Computed values

formula & symmetry & functional & remark & result \\
\hline
NaHgP & P63mc, No. 186 & r2SCAN+D3(BJ) & - & C44 5.08 GPa; VRH Poisson's ratio 0.310 \\
InNi2BiSb2 & R3m, No. 160 & PET-OMat-S (machine-learned potential) & - & C44 23.83 GPa \\
ordered In0.5Ga0.5As & P3m1, No. 156 & LDA & doubtful & C44 28.00 GPa; VRH Poisson's ratio 0.282; empirical Vickers hardness estimate 4.940 GPa; isotropic aggregate V_P 4.399 km s⁻¹; transverse wave speed c_T in a polycrystalline solid 2.422 km s⁻¹; Θ_D (elastic) 275.3 K \\
VSiC2 & P63mc, No. 186 & PET-OMat-S (machine-learned potential) & - & C44 50.63 GPa \\
Li2Mg4CoAu & R-3m, No. 166 & MACE-MPA-0 (machine-learned potential) & - & C44 24.53 GPa \\
Zr3Si3N8 & P-6, No. 174 & MACE-MPA-0 (machine-learned potential) & - & C44 19.75 GPa; VRH Poisson's ratio 0.434 \\
Th2Al & I4/mcm, No. 140 & SevenNet-l3i5 (machine-learned potential) & - & C44 25.69 GPa; VRH Poisson's ratio 0.362; isotropic aggregate V_P 3.237 km s⁻¹; transverse wave speed c_T in a polycrystalline solid 1.506 km s⁻¹; Θ_D (elastic) 165.9 K \\
AgRu3Si2 & P6/mmm & SevenNet-l3i5 (machine-learned potential) & - & C44 73.20 GPa \\
Pb4TiRuTa2O12 & I4/mmm, No. 139 & MACE-MPA-0 (machine-learned potential) & - & C44 50.24 GPa \\
Li6O2ClI & P4/mmm, No. 123 & MACE-MPA-0 (machine-learned potential) & - & C44 35.46 GPa \\
HgMg4S3Se2 & R3m, No. 160 & MACE-MPA-0 (machine-learned potential) & - & C44 12.62 GPa; VRH Poisson's ratio 0.359; isotropic aggregate V_P 4.426 km s⁻¹; transverse wave speed c_T in a polycrystalline solid 2.075 km s⁻¹; Θ_D (elastic) 236.1 K \\
Mg2SnGeO6 & R3, No. 146 & SevenNet-0 (machine-learned potential) & - & C44 60.04 GPa; VRH Poisson's ratio 0.293; isotropic aggregate V_P 6.914 km s⁻¹; transverse wave speed c_T in a polycrystalline solid 3.741 km s⁻¹; Θ_D (elastic) 560.6 K \\